Computed values

ωB97X-D3(BJ) predicts that gaseous Ti(OEt)4 (name: tetraethoxotitanium) has a shortest Ti–O bond length (central atom to ligand) of 1.792 Å, a maximum centre-to-ligand Ti–O distance of 1.804 Å, a smallest ∠(O–Ti–O) of 108 degrees and a largest O–Ti–O bond angle of 112 degrees.
PBE0-D3(BJ) gives gaseous Ti(OMe)3(OiPr) a shortest Ti-O distance, centre to ligand of 1.792 Å, a r$_{max}$(Ti–O), central atom to ligand of 1.795 Å, an intrinsic atomic orbital charge on the central Ti of 1.50 e and a central-atom Ti charge from Bader charge analysis of 2.32 e.
ωB97X-D3(BJ) predicts that gaseous TiO(OH) (name: hydroxooxotitanium) has a shortest Ti–O bond length (central atom to ligand) of 1.627 Å, a maximum centre-to-ligand Ti–O distance of 1.878 Å and an oxygen–titanium–oxygen angle of 136 degrees.
PBE0-D3(BJ) predicts that gaseous [Ti(OEt)4]2 has a shortest Ti-O distance, centre to ligand of 1.801 Å, a r$_{max}$(Ti–O), central atom to ligand of 2.121 Å, an intrinsic atomic orbital charge on the central Ti of 1.52 e, a central-atom Ti charge from Bader charge analysis of 2.35 e and a M···M distance (M = central atom) of 3.281 Å.